Computed values

Compound; Symmetry; Case; Functional; Remark; Highest zone-center phonon [cm-1]
LaScIn2O6; No. 148; on the lattice of LaAlIn2O6; HSE06; without LO-TO splitting; 674
RbKAuAs; No. 11; -; PBEsol; without LO-TO splitting; 212
stannite-type Cu2HgGeS4; -; -1% biaxial strain in the (110) plane; r2SCAN; without LO-TO splitting; 380
lutetium titanate (Lu2Ti2O7); No. 12; -1.5% uniaxial strain along [001]; r2SCAN; without LO-TO splitting; 863
HfCu4Pt; No. 216; -; r2SCAN; without LO-TO splitting; 355
CsRb3Cu2O4; Amm2; -; PBEsol; without LO-TO splitting; 764
wurtz-stannite copper zinc silicon sulfide; -; +2.25% uniaxial strain along [001]; r2SCAN; without LO-TO splitting; 513
Nb3MoS8; No. 160; -; r2SCAN+D3(BJ); without LO-TO splitting; 400